At the LDA level, ordered Mg₀.₂₅Cd₀.₂₅Zn₀.₅O in Pm ((001)-plane biaxial strain: +0.8%) shows an electron effective mass m* of 0.14 m₀. At the GGA-PBEsol level, O₉Pb₃Ti₂Zr in P4/mmm shows an electron effective mass m* of 0.72 m₀. According to GGA-PBE, rutile MgF2 in P42/mnm (+1.6% uniaxial strain along [110], other dimensions held) has an electron effective mass m* of 0.53 m₀. At the WC level, I₅Mg₄P in P6̄2m shows an electron effective mass m* of 0.23 m₀. According to r²SCAN+D3(BJ), SnSi4C5 in P3m1 has an electron effective mass m* of 0.34 m₀. According to PBE+D4, Cd₄S₆Si in Cc (+4.5% [010]/[001] shear strain) has an electron effective mass m* of 0.19 m₀. According to vdW-DF-C09, BiInSe2Te in R3m has an electron effective mass m* of 0.19 m₀. According to r²SCAN, CuGaO₄Si in I2₁2₁2₁ (at 3 GPa) has an electron effective mass m* of 0.50 m₀. According to PBEsol+U, O₅WZr in I4mm (remark: doubtful) has an electron effective mass m* of 0.40 m₀. At the GGA-PBE level, an atomically thin sheet of ordered In₀.₅Ga₀.₅S₀.₅Se₀.₅ (isotropic in-plane strain of -1%) shows an electron effective mass m* of 0.21 m₀. According to r²SCAN, ClCu₂Li₂N in Immm (+1.5% biaxial strain parallel to (010), zero out-of-plane strain) (remark: doubtful) has an electron effective mass m* of 0.70 m₀. Experiment gives unstrained AgCl (Fm-3m) an electron mass of 0.431 m_e (polaron mass, cyclotron resonance). According to GFN1-xTB (tight binding), rock-salt AgCl (ε_[110] = +1.5%, uniaxial) has an electron effective mass m* of 0.74 m₀. According to LDA, K₆O₇Si₂ in P2₁/c (ε_[010] = +2.4%, uniaxial) has an electron effective mass m* of 0.46 m₀. According to GGA-PBE, Al₂GaP₃ in Cc (+3.6% biaxial strain parallel to (010), zero out-of-plane strain) (remark: doubtful) has an electron effective mass m* of 0.36 m₀. According to GGA-PBEsol, rutile HfO₂ has an electron effective mass m* of 0.73 m₀. In the lab, O2Si (amorphous) shows an electron mass of 0.5 m_e (film, tunnelling effective mass, thermally grown thin oxide, Fowler-Nordheim tunnelling). According to vdW-DF2, O₂Si in Pna2₁ ((001)-plane biaxial strain: +1.5%) has an electron effective mass m* of 0.56 m₀.